Computed values

| Formula | Space group | Theory | Mean distance from the Nb site to its 12 nearest neighbours [Å] |
|---|---|---|---|
| monoclinic NbVPd10 | C2/m | r2SCAN | 2.749 |